{"compound": "Mg-Sc-Ag-Zn compound Mg2Sc2Ag3Zn", "space_group": "P-4m2, tetragonal", "method": "HSE06", "electronic density of states near the Fermi level (within about 0.4 eV) [states/eV per atom]": 0.478}
{"compound": "W-Al compound WAl5", "space_group": "P6322, hexagonal", "system": "Hf substitutional on W, 1 out of 6", "method": "AM05", "electronic density of states near the Fermi level (within about 0.4 eV) [states/eV per atom]": 0.255}
{"compound": "In-Sn compound In3Sn", "space_group": "I4/mmm, tetragonal", "system": "Ga substitutional on Sn, 1 out of 8", "method": "HSE06", "remark": "doubtful", "electronic density of states near the Fermi level (within about 0.4 eV) [states/eV per atom]": 0.364}
{"compound": "1T-NbTe2", "system": "Bi substitutional on Te, Bi doping level: 25%", "method": "r2SCAN+D3(BJ)", "electronic density of states near the Fermi level (within about 0.4 eV) [states/eV per atom]": 0.638}
{"compound": "VNbMo2O10", "space_group": "P4mm", "method": "PBEsol", "electronic density of states near the Fermi level (within about 0.4 eV) [states/eV per atom]": 0.284, "spin polarisation in the vicinity of the Fermi level [%]": -1.82, "maximum spin magnetic moment on a single atom [μ_B]": 0.409}
{"compound": "TiNb2Mo4Al", "space_group": "R-3m", "system": "neutral Al-on-Nb antisite, 32-atom cell", "method": "MS1", "electronic density of states near the Fermi level (within about 0.4 eV) [states/eV per atom]": 0.921}
{"compound": "Ti-Mn-Fe-Pt compound TiMnFePt", "space_group": "F-43m, cubic", "system": "neutral antisite Pt on the Fe sublattice, 32-atom simulation cell", "method": "N12", "electronic density of states near the Fermi level (within about 0.4 eV) [states/eV per atom]": 0.755, "spin polarisation in the vicinity of the Fermi level [%]": 2.43, "net μ_spin per cell [μ_B]": 39.07, "maximum spin magnetic moment on a single atom [μ_B]": 3.300}
{"compound": "Ru", "method": "OFR2", "electronic density of states near the Fermi level (within about 0.4 eV) [states/eV per atom]": 0.827}